First-principles data

Formula, Space group, System, Method, Remark, Result
gaseous InCl2Br⁺, -, "doublet, cation of: bromodichloroindium", ωB97X-D3(BJ), -, maximum Hirshfeld spin population on a single Cl atom 0.33; Br Hirshfeld spin population 0.67
the fcc Rh(111) / 7.1 B atoms per nm² / fcc Rh(111) junction, -, "listed from the bottom up, close-packed rows parallel, the two leads twinned", PBEsol + Landauer transport, the same calculation in r2SCAN missed its lab check on sharp joins of pure metals; an idealized interface, AR 0.566 fΩ m²; electron reflection coefficient R (mean) 55.1 %; Landauer conductance per unit cross-sectional area 0.9732 ×10¹⁵ S/m²
orthorhombic Sr2Pd3P3, "Immm, orthorhombic", "relaxed using the r2SCAN functional, a the shortest axis and c the longest", LAK + Boltzmann transport with a constant relaxation time, the same calculation in r2SCAN missed its lab check on Hall coefficients for a constant mean free path; a component's sign depends on the scattering that is assumed; so anisotropic that a polycrystal's value can lie far from the mean, "ordinary low-field Hall coefficient RH for B ∥ a at 295 K (negative for electrons) -3.03 ×10⁻¹⁰ m³/C; ordinary RH at 295 K (H ∥ b, low-field limit, negative if electron-like) 6.44 ×10⁻¹⁰ m³/C; 295 K low-field ordinary Hall coefficient (B along c, electrons negative, holes positive) 0.593 ×10⁻¹⁰ m³/C; directionally averaged low-field Hall coefficient R0 at T = 295 K 1.34 ×10⁻¹⁰ m³/C"
surface reaction OSiO* → SiO* + O* on the Si-terminated PtSi(011) surface (axes b < a < c), -, -, harmonic transition-state theory on RPBE//rev-vdW-DF2, -, log10 k_fwd (s⁻¹) at 200 °C -4.9; log10 k_fwd (s⁻¹) at 300 °C -1.8; log10 k_fwd (s⁻¹) at 400 °C 0.4
low-density non-crystalline InGaZnO4 (mass density 4.75 g/cm³), -, "O atom (neighbours Ga at 1.85 Å (which has 4 O), In at 2.11 Å (5 O), In at 2.12 Å (6 O)), quenched structure 8, no defects", r²SCAN ΔSCF, not checked against measurements; a learned potential made the glass, O 1s core-level shift (CLS) from the mean O binding energy in the pristine film -0.17 eV
reaction TeOF(g) + e⁻ → TeF⁺(g) + O⁻(g) + e⁻, -, -, r²SCAN-D4//ωB97X-D3(BJ), not checked against measurements, thermochemical reaction threshold ΔE(0 K) 11.76 eV
gas-phase dissociative electron attachment e⁻ + InMe(SiMe3) → In(SiMe3) + CH3⁻, -, -, PBE0-D3(BJ)//ωB97X-D3(BJ), not checked against measurements, thermochemical reaction threshold ΔE(0 K) 1.53 eV
amorphous Al2O3 surface at a coverage of 7.2 OH per nm², -, "O atom (in C2H4O; bonded to C, and to 2 Al of the surface) of reacted MeCHO (bonded to the surface, from which H2O came loose), adsorbed at a surface density of 0.90 × 10¹⁴ per cm²", PBEsol ΔSCF on r²SCAN+rVV10 geometries, "not checked against measurements; one small patch, and a learned potential made the glass; the surface is metastable, as it has a lower form; other products may be lower", core-level O 1s binding-energy shift (relative to O bonded to C in gaseous MeCHO) -1.54 eV
amorphous InGaZnO_x (In/Ga/Zn molar ratio 3/1/1), -, "Ga atom (bonded to 6 O; to 4 O without the defect; 2.32 Å from the defect) at interstitial H (charge -1; as a hydroxyl; nearest metals Ga at 2.3 Å, In at 2.5 Å, In at 2.5 Å, In at 2.8 Å and Ga at 2.9 Å)", r2SCAN, "not checked against measurements; a learned potential made the glass; it may ionize in a larger cell; metals trap two of the electrons, and in HSE06 such forms are almost never as stable as charge +1; includes a lasting rearrangement of the glass; without the cell's charged background, about 0.2 eV higher per unit of positive charge; with the core hole its sign may differ", "initial-state ΔBE(Ga 1s) vs. the Ga mean in the defect-free film -0.30 eV; Ga 1s binding energy shift without final-state effects, relative to the same atom in the absence of the defect -0.35 eV"
gas-phase ion-pair formation e⁻ + GeHMe3 → GeMe3⁺ + H⁻ + e⁻, -, -, r²SCAN-D4//ωB97X-D3(BJ), not checked against measurements, thermochemical reaction threshold ΔE(0 K) 9.19 eV
dication [Pb(C6H5N3)(H2O)4]²⁺ in water, -, "roughly square pyramidal, singlet, ligand bound by 1 ring N, protonated at ring N; ligand, in any protonation state: benzotriazole", ωB97M-V/SMD//B3LYP-D4 with 12 explicit outer waters, -, sum of IAO charges on the outer-shell water molecules 0.37 e
gas-phase reaction CH3CH2SH + Si(O)(OSiH3)2 → Si(OH)(OSiH3)2(SCH2CH3), -, "second reactant: a molecular model of a silanone, which is an Si=O; surface modeled: silica", ωB97X-D3(BJ), -, "H–S bond distance (reacting bond, first reactant) 1.34 Å; Mayer bond order (MBO) of the reactive H–S bond in the first reactant 0.97"
IrO(chd)* → IrO* + chd* on the Ir(111) surface, -, "chd: 1,3-cyclohexadiene", harmonic transition-state theory on optB88-vdW//rev-vdW-DF2, the same calculation in rev-vdW-DF2 missed its lab check on barriers, "log10 k_fwd (s⁻¹) at 200 °C -2.4; log10 k_fwd (s⁻¹) at 300 °C 0.2; log10 k_fwd (s⁻¹) at 400 °C 2.0; log10 kb (s⁻¹ per site, unit coverages) at 300 °C -5.6"
gaseous CuCp(PH3), -, -, PBE0-D3(BJ), -, dipole moment μ 3.59 D; energy of the highest occupied molecular orbital -5.73 eV; calculated ΔE_HOMO-LUMO 5.16 eV; zero point energy 290.3 kJ/mol; standard molar entropy at 298 K 363 J/(mol K); ω of the strongest IR band (harmonic) 1027 cm⁻¹
amorphous HfO2 with 6.7 OH per nm², -, "H2O adsorbed on a full inhibitor layer of hexanethiol (bound by HexSH + OH* → C6H13S* + H2O; 4.2 per nm²), 1.19 nm² cell", transition-state theory on optB88-vdW//r²SCAN+rVV10, r2SCAN+rVV10 missed its lab check on layers' densities and losses; one patch of a glass that a learned potential made, activation energy for molecular desorption from the Arrhenius equation at 250 °C 0.55 eV; log10 k_des (k_des in s⁻¹) for desorption of the intact molecule at 150 °C 9.5; log10 k_des (k_des in s⁻¹) for desorption of the intact molecule at 250 °C 10.8; log10 k_des (k_des in s⁻¹) for desorption of the intact molecule at 350 °C 11.6; log10 k_des (k_des in s⁻¹) for desorption of the intact molecule at 450 °C 12.2
gas-phase reaction GeMe3(OiPr) → GeHMe3 + Me2CO, -, -, transition-state theory on r²SCAN-D4//PBE0-D3(BJ), not checked against measurements, log10 k∞ (s⁻¹) at 200 °C -13.2; log10 k∞ (s⁻¹) at 300 °C -8.7; log10 k∞ (s⁻¹) at 400 °C -5.4
LaRhSn, P-62m, r2SCAN structure, PBEsol + Boltzmann transport with a constant mean free path, not checked against measurements, "transverse orbital magnetoresistance Δρ/ρ at Bλ = 100 T nm (averaged over three axes) 2.7 %; transverse orbital magnetoresistance Δρ/ρ at Bλ = 1000 T nm (averaged over three axes) 62 %; longitudinal orbital MR (three-axis average, field × mean free path = 100 T nm) 1.5 %; longitudinal orbital MR (three-axis average, field × mean free path = 1000 T nm) 30 %"
gaseous SOF4, -, name: thionyl tetrafluoride, binary-encounter-Bethe (BEB) theory on Hartree-Fock orbitals with an ωB97M-V threshold, not checked against measurements, total EI cross section (200 eV) 6.56 Å²; total EI cross section (500 eV) 4.44 Å²; total EI cross section (1000 eV) 2.86 Å²
diamond-cubic Ge, Fd-3m, "interstitial Ge, at the measured lattice, charge 0", r2SCAN, -, "avg. Bader charge (2 Ge sites, 6.4 Å from defect center) -0.01 e"
clean TiN(100) surface, -, "reaction MoCl5 → MoCl5* (between the inhibitors) at a full inhibitor layer of methanethiol (bound by MeSH → CH3S* + ½ H2; 6.2 per nm²), less one molecule per cell,, supercell area of 1.78 nm²", r²SCAN+rVV10, "not checked against measurements; its electronic state is in doubt; the adsorbed precursor is ionized, so this holds only at about one per cell; the top may be a constrained point on the way into the layer", transition-state energy relative to the adsorbed state 0.01 eV
reaction Cu(CF3C(O)CC(CF3)O)(hfac)* → Cu(hfac)* + CF3C(O)CC(CF3)O* on Cu(111), -, hfac: hexafluoroacetylacetonate, harmonic transition-state theory on optB88-vdW//rev-vdW-DF2, the same calculation in rev-vdW-DF2 missed its lab check on barriers; the saddle has no imaginary mode on a rigid slab, "log10 k_fwd (s⁻¹) at 200 °C 10.7; log10 k_fwd (s⁻¹) at 300 °C 10.9; log10 k_fwd (s⁻¹) at 400 °C 11.1; log10 kb (s⁻¹ per site, unit coverages) at 300 °C 12.4"
Sn cluster with 6 atoms on Mo(110), -, "lowest-energy 2D structure, lying flat", r²SCAN+rVV10, -, "minimum Sn–Sn distance within the cluster 2.97 Å; distance to the nearest surface Mo atom 2.74 Å; Bader net charge on the supported cluster (positive = electron-deficient) -0.39 e; sum of the Hirshfeld spin moments of the cluster atoms 0.0 μB; metal–support adhesion energy of the whole cluster, with the free cluster held in its adsorbed shape (positive if bound) 16.79 eV"
a-TiO2 with a surface OH coverage of 4.1 per nm², -, "reaction O-H* + HfCl4 → O-HfCl3* + HCl at a full inhibitor layer of butylphosphonic acid (bound by BuPO3H2 + OH* → PC4H10O3* + H2O; 3.4 per nm²), lateral cell area 1.46 nm², under 10 Pa of gas", transition-state theory on rev-vdW-DF2//r²SCAN+rVV10, "not checked against measurements; a surface atom is drawn up, over an unknown barrier; from a constrained structure, not a true saddle; one patch of a glass that a learned potential made; other bonds change too; with estimated vibrations", "log10 of the site-normalized net reaction rate in s⁻¹ at 150 °C, with competing channels neglected -24.0; log10 of the site-normalized net reaction rate in s⁻¹ at 250 °C, with competing channels neglected -17.5; log10 of the site-normalized net reaction rate in s⁻¹ at 350 °C, with competing channels neglected -14.6"
amorphous In-Ga oxide (In:Ga = 3:1), -, "O atom (bonded to 3 In and 1 Ga; 3.02 Å from the defect) at an O vacancy (charge 0; the missing O was bonded to 3 In and 1 Ga; nearest metals In at 1.9 Å, In at 2.2 Å, In at 2.5 Å, Ga at 3.1 Å and Ga at 3.5 Å)", LAK on r²SCAN geometries, such values missed their lab check; a learned potential made the glass; it may ionize in a larger cell; includes a lasting rearrangement of the glass, oxygen-17 quadrupolar coupling C_Q -2.76 MHz